Sc2Hf2Zr [R-3m], neutral Hf interstitial, 35-atom cell by r²SCAN (remark: doubtful: a label or description may not fit the structure that was computed) -> mean density of states in a window of roughly ±0.4 eV centred on EF 1.297 states/eV per atom
4Ha-NbSe2, Bi(Se) (site 4 of 4), 1 out of 24 by HSE06+D3(BJ) (remark: doubtful: the average over energy may be far from the value at the Fermi level itself, and can even change the other way) -> mean density of states in a window of roughly ±0.4 eV centred on EF 0.551 states/eV per atom
Ti5GaSi2 [I4/mcm, tetragonal], V(Si)^0, 32-atom simulation cell by r²SCAN -> mean density of states in a window of roughly ±0.4 eV centred on EF 1.078 states/eV per atom
NbW3S3Se5 [P3m1, trigonal] by mTASK -> mean density of states in a window of roughly ±0.4 eV centred on EF 0.243 states/eV per atom
Pd6Ge2S [P31m, trigonal], V(Ge)^0, 27-atom simulation cell by HSE -> mean density of states in a window of roughly ±0.4 eV centred on EF 0.258 states/eV per atom
Ag2Cu [P-3m1, trigonal], V(Cu)^0 (12-fold site), 36-atom simulation cell by GGA-PBEsol -> mean density of states in a window of roughly ±0.4 eV centred on EF 0.282 states/eV per atom
La2PTe [R-3m, rhombohedral] by HSE -> mean density of states in a window of roughly ±0.4 eV centred on EF 0.345 states/eV per atom
Y3Cu7Zn2 [C2/m, monoclinic], Sc(Y) (16-fold site), 1 out of 9 by vdW-DF3-opt1 -> mean density of states in a window of roughly ±0.4 eV centred on EF 0.590 states/eV per atom
Y2CuZnAs2O2 [P-4m2, tetragonal], Al(Zn), 1 out of 4 by HSE12 -> mean density of states in a window of roughly ±0.4 eV centred on EF 0.128 states/eV per atom
ScPdGe [P31m, trigonal], Pb(Ge) (next to 6 Pd and 3 Sc), 1 out of 9 by r²SCAN -> mean density of states in a window of roughly ±0.4 eV centred on EF 0.504 states/eV per atom
UCo2Si2 [Fmmm, orthorhombic] by GGA-PBEsol -> mean density of states in a window of roughly ±0.4 eV centred on EF 1.661 states/eV per atom, maximum spin magnetic moment on a single atom 1.296 μB
Zr4NiC3 [P63/mmc, hexagonal], P(C) (site 1 of 2), 1 out of 18 by r²SCAN+rVV10 -> mean density of states in a window of roughly ±0.4 eV centred on EF 0.310 states/eV per atom
HfTiV8Si6 [C2] by GGA-PBEsol -> mean density of states in a window of roughly ±0.4 eV centred on EF 0.791 states/eV per atom
Mg4Bi3 [I-43d, cubic] by MGGAC -> mean density of states in a window of roughly ±0.4 eV centred on EF 0.502 states/eV per atom
CoNiAs [F-43m, cubic], Pd(Co), 1 out of 8 by r²SCAN -> mean density of states in a window of roughly ±0.4 eV centred on EF 0.728 states/eV per atom
LaRh2CoB [P4/mmm, tetragonal] by vdW-DF-cx -> mean density of states in a window of roughly ±0.4 eV centred on EF 0.619 states/eV per atom, near-EF spin polarization -45.83 %, maximum spin magnetic moment on a single atom 0.676 μB